DFT results

[r2SCAN] orthorhombic AgGaY in Imm2, No. 44: density of electronic states at εF = 0.37 per eV per atom
[r2SCAN] monoclinic F8MgTl2 in C2/m, No. 12: conduction-band effective mass at 5° from [10−1] = 0.46 m0, effective electron mass in the b direction = 0.48 m0, electron mass 29° off the ab-plane normal = 0.54 m0